Calculated properties

[HSE06 ΔSCF on r2SCAN+rVV10 geometries] chlorinated α-Al2O3(0001) surface with 5.1 nm⁻² terminal Cl and 5.1 nm⁻² bridging OH, surface Al atom (bonded to 3 O and Cl, and to O of the adsorbate; 1.9 Å below the adsorbate-free surface's top heavy atom; one of 2 alike) beside the adsorbed product of the step O-H* + Ti(OiPr)4 → O-Ti(OiPr)3* + iPrOH, adsorbed at an areal density of 0.73/nm² (remark: its lab check passed, but had no case like this; the product may have lower forms): ΔBE(Al 2p3/2) vs. the substrate peak = 0.29 eV
[PBEsol ΔSCF on r2SCAN+rVV10 geometries] AlN(10-10), with one F on each top Al and one H on each top N, surface Al atom (bonded to 3 N, and to Cl of the adsorbate; 1.5 Å below the adsorbate-free surface's top heavy atom) beside reacted SiH2Cl2 (split into ClFH2Si (with F from the slab, with no bond to the surface) and Cl (on Al)), adsorbed at an areal density of 1.08/nm² (remark: its lab check passed, but had no case like this; other products may be lower): ΔBE(Al 2p3/2) vs. the substrate peak = 0.34 eV